bilayer of a-Al2O3 on top of a-InGaZnO4, In atom (bonded to 5 O at 2.16 to 2.38 Å and 1 N at 2.21 Å; bonded to the added N; 1.0 Å into the amorphous InGaZnO4 from the interface) at an O vacancy with added NH (charge 0; 1.2 Å into the amorphous InGaZnO4 from the interface) in a stack by DFT-HSE06 (remark: one small model of the interface) => IAO-derived net atomic charge q(In) in the ground state 1.20 e
isolated neutral Mo–Tc atom pair, lowest electronic state found, unrestricted calculation by scalar-relativistic r²SCAN => twice the total spin projection (2S_z) at 1.6 Å 1